First-principles data

ulexite (NaCaB5O6(OH)6·5H2O); BLYP; shear modulus of a randomly oriented polycrystal 15.4 GPa; polycrystalline elastic modulus E 38.7 GPa; ν (polycrystalline) 0.257; elastic tensor component C11 61.5 GPa; elastic tensor component C12 10.6 GPa; elastic tensor component C13 10.5 GPa
Ba4Ru3O10 in Cmce, no. 64; MS2; shear modulus of a randomly oriented polycrystal 47.5 GPa; polycrystalline elastic modulus E 124 GPa; ν (polycrystalline) 0.307; elastic tensor component C11 178 GPa; elastic tensor component C12 75.1 GPa; elastic tensor component C13 68.2 GPa